Computed values

formula & symmetry & system & functional & remark & result \\
\hline
TiMnSe4 & C2/m, monoclinic & - & rev-vdW-DF2 & - & density of states within about 0.2 eV of the Fermi energy 0.409 states/eV per atom; spin polarisation of the electronic states near the Fermi level -25.35 %; maximum site-projected spin moment 2.690 Bohr magnetons \\
SnSi2Ge3 & Pmm2 & - & HSE06 hybrid DFT & - & theoretical largest eigenvalue gap in the neighborhood of the Fermi level 0.447 eV; theoretical energy gap between occupied and unoccupied states 0.447 eV \\
chromium silicon telluride (CrSiTe3) & R-3, rhombohedral & 2D sheet, layer count 1 & rSCAN & - & VBM depth below vacuum 5.2 eV \\
Mg2PN3 & Cmc2_1, orthorhombic & P-site Ga, 1 in every 6 substituted & mBEEF & - & total magnetization of the cell 2 Bohr magnetons; maximum site-projected spin moment 0.369 Bohr magnetons \\
Sc8AgGa2 & C2/m, monoclinic & neutral missing Ga atom, 33-atom host supercell & HSE06 hybrid DFT & - & density of states within about 0.4 eV of the Fermi energy 0.775 states/eV per atom \\
TaW5Mo3 & P-1, triclinic & - & DFT (PBEsol) & - & density of states within about 0.4 eV of the Fermi energy 0.455 states/eV per atom \\
ordered Cd0.5Zn0.5O & R3m, rhombohedral & neutral Zn antisite on the Cd site (site 2 of 2), 32-atom host supercell & CAM-B3LYP & - & theoretical largest eigenvalue gap in the neighborhood of the Fermi level 4.335 eV; theoretical energy gap between occupied and unoccupied states 4.335 eV \\
Ti2V2Ir(110) slab & I4/mmm, tetragonal & 8.6 Å thick layer & DFT-LDA & - & density of states within about 0.2 eV of the Fermi energy 1.035 states/eV per atom \\
Sc5GeS5 & - & (100)-oriented film, thickness ≈ 11 Å, indices referred to the ordered cell, In substituted for the outermost Sc & DFT-LDA & doubtful & vacuum work function 5.5 eV \\
NbRhAl2 & - & (110)-oriented film, ca. 8 Å thick, in the ordered crystal's own setting & HISS & - & theoretical E_gap 0.0 eV \\
CsKH2Br4 & I422 & - & r2SCAN meta-GGA & - & bulk elastic modulus 12 GPa \\
ordered MgS0.2Te0.8(100) slab & I-4m2, tetragonal & 6.7 Å thick layer & DFT (PBEsol) & doubtful: the cells may differ in a second way, such as a distortion that only some of them made, so their differences needn't come from the stated change & VBM depth below vacuum 5.5 eV \\
LaCuAlSi2 & I-4m2 & - & r²SCAN+SOC & - & E_f -0.5 eV/atom \\
ZrCuAl & P31m, trigonal & neutral Cu antisite on the Al site, 27-atom host supercell & DFT-LDA & - & density of states within about 0.4 eV of the Fermi energy 0.592 states/eV per atom \\
WIr & - & (110) film, about 8 Å thick ({100} on the underlying cubic axes), with Pt for the outermost Ir & DFT (PBEsol) & - & theoretical E_gap 0.0 eV \\
cubic Laves phase lanthanum dialuminide & Fd-3m, cubic & Al-site Cd, 1 in every 32 substituted & r²SCAN+SOC & - & substitution energy 0.3 eV \\